Simulation summary

According to HSE, Pu₂TaRh₉ (P3̄m1, trigonal) has an electronic DOS in a window of about ±0.4 eV centered on the Fermi energy of 1.168 states/eV per atom.
According to WC, the Pt₂Ag₃(101) surface (I4/mmm, tetragonal) (8.3 Å film) (remark: doubtful: it includes the strain energy of another functional's geometry) has a surface energy per unit area of 1.6 J m⁻².
At the GGA-PBEsol level, a neutral Si vacancy defect (site 2 of 2) in Y₈Si₅As (I4̄, tetragonal) (28-atom cell) shows an electronic DOS in a window of about ±0.4 eV centered on the Fermi energy of 0.719 states/eV per atom.
According to HSE, a neutral Rb vacancy defect in RbC₃O₃ (dirubidium rhodizonate) (C2/m, monoclinic) (28-atom cell) has a calculated maximum gap around the Fermi energy of 0.839 eV, a calculated energy gap between occupied and unoccupied states of 0.563 eV, a total spin magnetic moment of the cell of 1 Bohr magnetons and a max. atomic spin moment ms of 0.119 Bohr magnetons.
At the PBEsol+D3 level, the SrCaAuZn(010) surface (Amm2, orthorhombic) (6.5 Å film) (remark: doubtful: it includes the strain energy of another functional's geometry) shows a surface energy per unit area of 1.0 J m⁻².
At the WC level, Ni₈SnAs₂ (P1̄, triclinic) shows an electronic DOS in a window of about ±0.4 eV centered on the Fermi energy of 0.765 states/eV per atom.
According to RS-DDH, Sb substituting for Ge (site 1 of 2) in ZrTiGe2O8 (Cmm2) (1 in 4) has a calculated maximum gap around the Fermi energy of 2.538 eV, a calculated energy gap between occupied and unoccupied states of 0.943 eV, a total spin magnetic moment of the cell of 1 Bohr magnetons and a max. atomic spin moment ms of 0.596 Bohr magnetons.
At the PBEsol+DMFT level, TiPtS3Se (Cm) shows a largest local d moment surviving at long times in the paramagnet of 0.000 Bohr magnetons and a largest instantaneous d-shell magnetic moment of 1.462 Bohr magnetons.
According to r²SCAN, the (0001) surface of Nb3Se4 (P63/m) (6.9 Å film) has a WF of 4.5 eV.
At the GGA-PBEsol level, the NiCuAl₄(101̄0) surface (P3̄m1, trigonal) (4.9 Å film) shows an electronic DOS in a window of about ±0.2 eV centered on the Fermi energy of 0.519 states/eV per atom.
At the r²SCAN level, a (10-10) film of Pd6Sn2Si (about 12 Å thick (on the ordered crystal's own axes), with Pt for the outermost Pd) shows a WF of 4.8 eV.
At the HSE level, Mg₂PdAu₄Zn (P4/mmm, tetragonal) shows an electronic DOS in a window of about ±0.4 eV centered on the Fermi energy of 0.250 states/eV per atom.
At the vdW-DF-C09 level, LaCo (P2₁/m, monoclinic) shows a cell volume per atom of 21 Å³/atom.
At the GGA-PBEsol level, Ta₆Ir₅Ru₃Al₂ (I4mm, tetragonal) shows an electronic DOS in a window of about ±0.4 eV centered on the Fermi energy of 0.702 states/eV per atom.
According to r²SCAN-L, LaYSbTe (R3m, rhombohedral) has an electronic DOS in a window of about ±0.4 eV centered on the Fermi energy of 0.473 states/eV per atom.
According to BEEF-vdW, La₂AgCu (Pmn2₁, orthorhombic) (remark: doubtful: it includes the strain energy of another functional's geometry) has a formation enthalpy of -0.2 eV atom⁻¹.